Simulation summary

Ag2 In7 Zn1 in No. 139, (103)-oriented surface by r²SCAN → work function 3.97 eV
Al2 Cl2 W1 in No. 139 by r²SCAN → chroma C* 3, lightness L* 63, redness a* -1, yellowness b* -2, least plasma energy over polarisations 0.14 eV, ratio of the second-greatest to the greatest of the three principal plasma energies 0.78
H4 K2 Mg1 in No. 139 by r²SCAN+rVV10 → shear modulus 19 GPa, Young's modulus 46 GPa
Nb9 Pb1 Te1 in No. 107 by a learned potential, on a structure that the potential relaxed and DFT didn't → volume by a learned potential, on a structure that it relaxed and DFT didn't 19.70 Å³ per atom, formation energy by a learned potential, on a structure that it relaxed and DFT didn't -0.046 eV per atom, energy above rivals by a learned potential, on a structure that it relaxed and DFT didn't 56 meV per atom
As1 Co1 Zr1 in No. 216, gap: own, wavelength: 365, period: 100, width: 30, height: 150 by Meep, on r²SCAN → wire-grid extinction ratio at 365 nm 48.6 dB, wire-grid transmittance at 365 nm 58 %
Cd2 Hg1 Zr1 in No. 123 by r²SCAN → bulk modulus 91 GPa
Tc5BeSi2 in I4/mcm, (210) surface by r²SCAN → surface energy 2.55 J/m2
2H-tin disulfide, carriers: holes by a model fitted to full electron-phonon transport (PBEsol, on bands fitted to HSE06's) → peak power factor with holes 9 μW/(cm K²)